BaHfAs2O8 in C2/m / vdW-DF2 / E_f: -2.43 eV/atom
TiVC in I-42d / mBEEF (remark: doubtful: it includes the strain energy of another functional's geometry) / E_f: -0.59 eV/atom
K2NaAs in F-43m / mBEEF / E_f: -0.40 eV/atom
Hf2ZrTiS4Se4 in P1 / r²SCAN+D3(BJ) / E_f: -1.64 eV/atom